[PET-OMat-S (machine-learned potential)] ferrous bromide, atomically thin sheet (remark: doubtful: it includes the strain energy of another functional's geometry): formation energy = -0.57 eV/atom
[PBE+D3(BJ)] tungsten disulphide, atomically thin sheet, two layers, turned 180°, S over S: electron affinity = 3.85 eV
[PBE+D3(BJ)] hafnium diselenide, atomically thin sheet, two layers, turned 180°, Se over Se: calculated smallest direct gap = 0.972 eV
[PBEsol] BTaO4 (I4_1/amd, no. 141): hole mass (harmonic mean over directions) = 1.831 m_e
[PBEsol] KGeSb (P63mc): elastic constant C44 = 15.12 GPa, highest zone-centre vibration of the computed cell = 216.3 cm⁻¹, Poisson's ratio (Hill average) = 0.244, longitudinal speed of sound in a polycrystal = 3.484 km/s, transverse speed of sound in a polycrystal = 2.028 km/s, elastic Debye temperature = 212.3 K
[r2SCAN] 4H-zinc(II) selenide: hole mass (harmonic mean over directions) = 0.296 m_e [experiment: ZnSe (F-43m): hole mass = 0.6 m_e (density-of-states)]
[PBE+D3(BJ)] cadmium(II) chloride, atomically thin sheet, two layers, turned 180°, Cl over Cl: lattice constant a = 3.843 Å, mean distance to the nearest neighbour = 2.654 Å, height between the outermost atoms = 9.457 Å, spacing of the two layers' centres = 6.542 Å
[WC] WSiGe (P4/mmm), 1 + 1 superlattice: calculated band gap = 0.00 eV